r²SCAN+rVV10 predicts that a Pca2_1 HfO<sub>2</sub> (111) slab in vacuum (5 cation layers) (polar axis along c, 4 O replaced by NH on each surface per 45 Å² cell) (remark: not checked against measurements; includes the effect of the field from its faces' net charge) has an excess stress per face perpendicular to the cell's 7.11 Å edge (positive if tensile) of 2.20 N/m and a magnitude of the shear excess stress per face along the cell's 7.11 Å edge of 0.26 N/m.